Task: estimate the PBEsol+D3 result for a two-dimensional (2D) nanosheet of LaH<sub>2</sub>I [P-3m1, trigonal] (1 layer thick).
Answer: hole effective mass m<sub>h</sub>* harmonically averaged over directions 1.155 m₀